First-principles data

* Sr3Ga2O6 [R3]: derived from HSE06 and from an estimate of the branch point (r2SCAN) shifted height of the branch point above the conduction-band bottom -1.372 eV